Simulation summary

Formula; Symmetry; System; Functional; E_vac − E_CBM [eV]; lab value
wurtzite GaAs; P63mc, no. 186; (11-20) surface, 4.0 Å thick layer; PW91; 3.73; GaAs (F-43m): electron affinity = 4.07 eV (p-type)
layered hexagonal AlN; P63/mmc, no. 194; (10-10) surface, 14.3 Å thick layer; MS2; 2.52; AlN (P63mc): electron affinity = 1.9 eV
BN; Fmm2; sheet, 3 layers; WC; 2.08; BN (cubic, F-43m): electron affinity = -0.3 eV
Ga4AlPAs4; I-4m2, no. 119; (100) surface, 8.0 Å thick layer; LDA; 4.34; -